Calculated properties

Within r²SCAN ΔSCF on r²SCAN+rVV10 geometries, a Xe atom (no bond to the surface) of reacted XeF2 (split into Xe (with no bond to the surface) and 2 × F (on La)) on hydroxylated hexagonal La2O3(0001), with 10.0 OH per nm² (coverage 0.83 per nm²) (remark: not checked against measurements; one of several forms of this termination; the surface is metastable, as it has a lower form; other products may be lower) is found to have a Xe 3d5/2 binding-energy shift excluding final-state relaxation, relative to Xe coordinated to 2 F in gaseous XeF2 of -4.01 eV.